Simulation summary

Al<sub>11</sub>Cu<sub>9</sub>Ni<sub>4</sub> (Cmmm, #65) was studied in r²SCAN, where its nearest neighbours (Ni–Al) equals 2.37 Å, its nearest neighbours (Cu–Al) equals 2.54 Å, its nearest neighbours (Ni–Cu) equals 2.55 Å and its nearest neighbours (Cu–Cu) equals 2.58 Å. PbAg<sub>2</sub>SeS (I4cm, #108) was studied in r²SCAN+rVV10, where its energy above hull equals 54 meV/atom, its cohesive energy equals 3.33 eV/atom, its density equals 7.40 g/cm³ and its formation energy with spin-orbit coupling equals -0.248 eV/atom. Within r²SCAN + spin-orbit coupling, BiS<sub>2</sub>H (Pnma, #62) is found to have a valence spin splitting of 0.00 meV, a valence spin splitting coefficient α of 0.00 eV Å, a conduction spin splitting of 0.00 meV and a conduction spin splitting coefficient α of 0.00 eV Å. Within r²SCAN, RhPt<sub>2</sub>Ge (P4/mmm, #123) is found to have an absorption of a small sphere in water (400 to 700 nm) of 7.3 μm²/μm³ and an absorption of a small sphere in water (700 to 1350 nm) of 2.2 μm²/μm³. Ag<sub>2</sub>CsSbCl<sub>6</sub> (R3, #146) was studied in r²SCAN+rVV10, where its mean Bader basin volume (Cs) equals 37.5 Å³, its mean Bader basin volume (Ag) equals 20.1 Å³, its mean Bader basin volume (Sb) equals 20.2 Å³ and its mean Bader basin volume (Cl) equals 30.1 Å³. Sn<sub>4</sub>Pt<sub>2</sub>Y<sub>3</sub> (C2/m, #12) was studied in r²SCAN, where its states at the Fermi level equals 0.42 per eV per atom. InScFr<sub>2</sub>F<sub>6</sub> (Fm-3m, #225) was studied in r²SCAN, where its electron density of states mass equals 2.6 m_e, its effective density of conduction states at 300 K equals 1.1e+20 per cm³, its distance to the next conduction band equals 0.39 eV, its hole mass equals 1.8 m_e, its hole density of states mass equals 4.0 m_e and its effective density of valence states at 300 K equals 2e+20 per cm³. Within r²SCAN, Pt<sub>3</sub>YP (P4mm, #99) is found to have a permittivity at 633 nm (ε1) of -6.8 and a permittivity at 633 nm (ε2) of 20. CoFeGe2O6 (C2/c) was studied in r²SCAN+U, where its shear modulus equals 57.2 GPa, its Young's modulus equals 150 GPa, its Poisson ratio equals 0.31, its density equals 5.26 g/cm³, its hydrostatic bulk modulus equals 130 GPa and its universal anisotropy index equals 0.45. SnZr<sub>4</sub>GeC<sub>2</sub> (P-6m2, #187) was studied in r²SCAN, where its states at the Fermi level equals 0.31 per eV per atom. Within r²SCAN, Sn<sub>2</sub>AlNaF<sub>8</sub> (P-1, #2) is found to have a calculated band gap of 4.63 eV. C<sub>32</sub>H<sub>28</sub>Br<sub>2</sub>CuN<sub>4</sub> (P-1, #2) was studied in r²SCAN+rVV10, where its field gradient Vzz (Cu) equals 3.28 ×10²¹ V/m², its field gradient's asymmetry (Cu) equals 0.53, its quadrupole coupling size (Cu) equals 17.4 MHz, its highest NQR line (Cu) equals 9.13 MHz, its field gradient Vzz (Br) equals 29.0 ×10²¹ V/m² and its field gradient's asymmetry (Br) equals 0.35. Within r²SCAN, RhCuKF<sub>6</sub> (Imma, #74) is found to have a calculated band gap of 0.90 eV. Within r²SCAN, Pt<sub>6</sub>MnMg<sub>5</sub> (Immm, #71) is found to have a states at Fermi level with spin-orbit coupling of 0.23 per eV per atom and a cohesive energy with spin-orbit coupling of 4.39 eV/atom. Within r²SCAN+rVV10, Eu5Sn2As6 (Pbam) is found to have an interband ε2 (0.5 eV) of 18, an interband ε2 (0.75 eV) of 17, an interband ε2 (1 eV) of 10, an interband ε2 (1.25 eV) of 7.0, an interband ε2 (1.5 eV) of 5.4 and an interband ε2 (2 eV) of 7.8. V<sub>3</sub>ZnO<sub>8</sub> (Cm, #8) was studied in r²SCAN+U, where its electron density of states mass equals 4.7 m_e, its effective density of conduction states at 300 K equals 2.5e+20 per cm³, its distance to the next conduction band of its spin equals 0.43 eV, its distance to the conduction bottom of the other spin equals 0.19 eV, its hole mass equals 5.6 m_e and its hole density of states mass equals 7.2 m_e.